Calculated properties

[harmonic transition-state theory on RPBE//rev-vdW-DF2] Al(CH3CH(CH2)CH3)3(ads) → Al(CH3CH(CH2)CH3)2(ads) + CH3CH(CH2)CH3(ads) on NiAl(110) (Al/Ni termination) precovered with 1.8 CH2CHCH2 per nm², surface cell area 1.64 nm² (remark: the barrier may be too high, as the path starts above the reactants' lowest state; the saddle has no imaginary mode on a rigid slab; the layer rearranges into a higher form than its reference, and a lower one may exist; any barrier to entering the layer is left out; may be too fast, as any rise to the separated fragments isn't counted): base-10 logarithm of the reaction probability per incident gas molecule at 300 °C, if not blocked by the layer = -19.8
[harmonic transition-state theory on rev-vdW-DF2] SiHCl3* → SiCl3* + H* on Si-terminated C54-TiSi2(111) with preadsorbed CH3 at 8.8 nm⁻², surface cell area 1.36 nm² (remark: this method missed its lab check on clean surfaces' barriers; the barrier may be too high, as the path starts above the reactants' lowest state; the surface itself rearranges; the layer rearranges into a higher form than its reference, and a lower one may exist; may include a further rebuilding of the surface; a lower path, on which other bonds change too, may exist; the barrier may be too low, as DFT didn't follow the whole path; may be too fast, as any rise to the separated fragments isn't counted): base-10 logarithm of the reaction probability per incident gas molecule at 300 °C, if not blocked by the layer = -13.5
[harmonic transition-state theory on optB88-vdW//rev-vdW-DF2] the reaction MoH2(EtCp)2* → MoH2(cyclo[C(CHCH3)CHCHCHCH])(EtCp)* + H* on Mo(110) precovered with 9.1 H per nm², 1.75 nm² cell (remark: the same calculation in rev-vdW-DF2 missed its lab check on clean surfaces' barriers; may be too fast, as any rise to the separated fragments isn't counted): base-10 logarithm of the reaction probability per incident gas molecule at 300 °C, if not blocked by the layer = 0.0
[harmonic transition-state theory on RPBE//rev-vdW-DF2] the reaction Al(CH3CH(CH2)CH3)2(Cp)* → Al(CH3CH(CH2)CH3)(Cp)* + CH3CH(CH2)CH3* on Al/Ru-terminated RuAl(110) (remark: the barrier may be too low, as DFT didn't follow the whole path): log10 of the reaction probability per incident gas molecule at 300 °C = -7.0
[harmonic transition-state theory on optB88-vdW//rev-vdW-DF2] the reaction WOCl4* → WCl4* + O* on Si-terminated tetragonal WSi2(112) precovered with 18.5 W per nm², 1.24 nm² cell (remark: the same calculation in rev-vdW-DF2 missed its lab check on clean surfaces' barriers; the barrier may be far too high, as the path may not begin at the reactant's lowest pose; the saddle has no imaginary mode on a rigid slab; the layer is metastable; may be too fast, as any rise to the separated fragments isn't counted; further bonds break past the saddle): log10 of the reaction probability per incident gas molecule at 300 °C = 0.0
[harmonic transition-state theory on RPBE//rev-vdW-DF2] reaction Rh(EtCp)(chd)* → Rh(cyclo[CH2CHCHCHCHCH])(EtCp)* + H* on Rh(111) precovered with 10.2 H per nm², 1.57 nm² cell, chd: 1,3-cyclohexadiene (remark: any barrier to entering the layer is left out; may be too fast, as any rise to the separated fragments isn't counted): base-10 logarithm of the reaction probability per incident gas molecule at 300 °C, if not blocked by the layer = -15.5
[harmonic transition-state theory on r2SCAN+rVV10//rev-vdW-DF2] CH3CH2OH* → CH2CH2OH* + H* on acac-precovered Ru(0001) (2.5 acac/nm²), 1.59 nm² cell, acac: acetylacetonate (remark: the same calculation in rev-vdW-DF2 missed its lab check on clean surfaces' barriers; any barrier to entering the layer is left out): base-10 logarithm of the reaction probability per incident gas molecule at 300 °C, if not blocked by the layer = -1.7
[harmonic transition-state theory on r2SCAN+rVV10//rev-vdW-DF2] elementary step Si2H6* → SiH3SiH2* + H* on the Si termination of tetragonal MoSi2(112) at 6.5 nm⁻² Br precoverage, surface cell area 1.24 nm² (remark: the same calculation in rev-vdW-DF2 missed its lab check on clean surfaces' barriers; the layer has a lower arrangement that the search missed; the surface itself rearranges): base-10 logarithm of the reaction probability per incident gas molecule at 300 °C, if not blocked by the layer = -8.6